tantalum silicide (TaSi) (Immm, orthorhombic) / r2SCAN / density: 10.60 g cm⁻³ / ΔE vs. competing phases: 91 meV atom⁻¹ / cohesive energy: 6.80 eV per atom / Fermi-level density of states: 0.14 per eV per atom
SiP2O7 (P21/c) / r2SCAN+rVV10 / density: 3.59 g cm⁻³ / ΔE vs. competing phases: 48 meV atom⁻¹ / cohesive energy: 5.69 eV per atom; vs experimental value: density 3.046 g/cm³ (AIII, monoclinic, single crystal, X-ray density, X-ray diffraction)
AlCuGeTe₄ (I4̄, tetragonal) / r2SCAN / density: 5.37 g cm⁻³ / ΔE vs. competing phases: -3 meV atom⁻¹ / cohesive energy: 3.19 eV per atom
tantalum telluride (TaTe₄) (P4/mcc, tetragonal) / r2SCAN+rVV10 / density: 7.80 g cm⁻³ / ΔE vs. competing phases: 17 meV atom⁻¹ / cohesive energy: 3.95 eV per atom / Fermi-level density of states: 0.28 per eV per atom
barium molybdenum nitride (Ba₃MoN₄) (Pbca, orthorhombic) / r2SCAN / density: 5.44 g cm⁻³ / ΔE vs. competing phases: -62 meV atom⁻¹ / cohesive energy: 4.95 eV per atom
Ba2Sr2Bi2O (I4/mmm) / r2SCAN+rVV10 / density: 6.22 g cm⁻³ / ΔE vs. competing phases: -49 meV atom⁻¹ / cohesive energy: 4.11 eV per atom
Ge2TeS2 (Cc) / r2SCAN+rVV10 / density: 3.44 g cm⁻³ / ΔE vs. competing phases: 159 meV atom⁻¹ / cohesive energy: 3.46 eV per atom
AlTeI (P21/c) / r2SCAN / density: 4.11 g cm⁻³ / ΔE vs. competing phases: -24 meV atom⁻¹ / cohesive energy: 3.05 eV per atom
barium manganese titanium oxide (Ba₂MnTiO₆) (R3̄m, rhombohedral) / r2SCAN+U / density: 6.03 g cm⁻³ / ΔE vs. competing phases: 26 meV atom⁻¹
Cu₄S₃Br (Pmn2₁, orthorhombic) / r2SCAN / density: 4.80 g cm⁻³ / ΔE vs. competing phases: 13 meV atom⁻¹ / cohesive energy: 3.53 eV per atom / Fermi-level density of states: 0.69 per eV per atom
2H-WTe₂ / r2SCAN+rVV10 / density: 9.46 g cm⁻³ / ΔE vs. competing phases: 30 meV atom⁻¹ / cohesive energy: 4.55 eV per atom; vs experimental value: WTe2 (Pmn21): density 9.4 g/cm³
Y₄SiS₃ (I4/mmm, tetragonal) / r2SCAN / density: 4.49 g cm⁻³ / ΔE vs. competing phases: -9 meV atom⁻¹ / cohesive energy: 5.75 eV per atom / Fermi-level density of states: 0.31 per eV per atom
Cr₃CAs (Cmcm, orthorhombic) / r2SCAN / density: 6.41 g cm⁻³ / ΔE vs. competing phases: 57 meV atom⁻¹ / cohesive energy: 4.30 eV per atom / Fermi-level density of states: 0.31 per eV per atom
Co2As2O5 (P-1) / r2SCAN+U / density: 4.76 g cm⁻³
Mo4O11 (Pmc21) / r2SCAN+U / density: 3.99 g cm⁻³ / ΔE vs. competing phases: 9 meV atom⁻¹
intermetallic Zr₆Co₇Al₁₆ (Fm3̄m, cubic) / PBEsol / density: 5.44 g cm⁻³ / ΔE vs. competing phases: -5 meV atom⁻¹ / Fermi-level density of states: 0.94 per eV per atom
α-V₂Sr₂O₇ / r2SCAN+U / density: 4.04 g cm⁻³ / ΔE vs. competing phases: -31 meV atom⁻¹
MgCdFe4O8 (F-43m) / r2SCAN+U / density: 5.08 g cm⁻³ / ΔE vs. competing phases: 39 meV atom⁻¹
Y₂CTe (P6₃/mmc, hexagonal) / r2SCAN / density: 5.87 g cm⁻³ / ΔE vs. competing phases: -31 meV atom⁻¹ / cohesive energy: 5.62 eV per atom / Fermi-level density of states: 0.09 per eV per atom
magnesium aluminum selenide (Mg₃Al₂Se₆) (R3̄m, rhombohedral) / r2SCAN+rVV10 / density: 4.01 g cm⁻³ / ΔE vs. competing phases: 14 meV atom⁻¹ / cohesive energy: 3.90 eV per atom
intermetallic MnFeAl₂ (P4/mmm, tetragonal), spin-unpolarized / r2SCAN / density: 5.81 g cm⁻³ / cohesive energy: 3.71 eV per atom / Fermi-level density of states: 1.408 per eV per atom
ordered Mg₀.₂₅Hg₀.₅Cd₀.₂₅Te (I4̄2m, tetragonal) / r2SCAN+rVV10 / density: 6.34 g cm⁻³ / ΔE vs. competing phases: 11 meV atom⁻¹ / cohesive energy: 2.29 eV per atom
V2MnGa (Immm) / r2SCAN / density: 6.83 g cm⁻³ / ΔE vs. competing phases: 41 meV atom⁻¹ / cohesive energy: 4.11 eV per atom / Fermi-level density of states: 0.89 per eV per atom
lithium copper oxide (Li₃Cu₂O₄) (C2/m, monoclinic) / r2SCAN / density: 4.04 g cm⁻³ / ΔE vs. competing phases: 8 meV atom⁻¹ / cohesive energy: 4.08 eV per atom / Fermi-level density of states: 0.26 per eV per atom